First-principles data

With LAK on r²SCAN geometries, we obtain for a Zn atom (neighbours O at 1.99, 1.99, 1.99 and 2.00 Å; nearest metal Zn at 2.81 Å; 4.59 Å from the defect) at an O vacancy (charge +1; the missing O was bonded to 1 In, 1 Ga and 2 Zn; nearest metals Ga at 1.9 Å, Zn at 2.3 Å, In at 2.4 Å, Zn at 2.4 Å and In at 3.6 Å) in amorphous form of InGaZnO4 (remark: a learned potential made the glass; it may ionize in a larger cell; this form is never the stable one in HSE06) a net s spin on the atom (in its PAW sphere) of 0.004 electrons, a net p spin on the atom (in its PAW sphere) of 0.003 electrons and a net d spin on the atom (in its PAW sphere) of 0.001 electrons.